Simulation summary

Task: estimate the PET-OMat-S (machine-learned potential) result for Ti2Fe3P2 (space group R3m) (on the lattice of Ti2Ru3P2) (remark: without LO-TO splitting).
Answer: maximum zone-center phonon frequency (no LO-TO splitting) 262 cm^-1

Q: What does DFT-LDA give for Ir$_3$PtSn$_8$ (space group Pm$\bar{3}$m) (remark: doubtful: it includes the strain energy of another functional's geometry)?
A: The alloy formation enthalpy from the Fm$\bar{3}$m parent compounds PtSn$_2$ and IrSn$_2$ is -20.89 meV/atom.

Task: estimate the DFT-LDA result for W$_3$Co (space group Pm$\bar{3}$n) (constrained to the V$_3$Co lattice).
Answer: density of states N(E) averaged over approximately E$_F$ ± 0.2 eV 1.210 states/eV per atom and highest spin magnetic moment among all atomic sites 0.000 Bohr magnetons

Q: What does HSE06 hybrid DFT give for GaAl$_3$AsSb$_3$ (space group R3m)?
A: The frequency of the lowest Γ-point optical mode (negative values denote imaginary frequencies) is 44.10 cm^-1.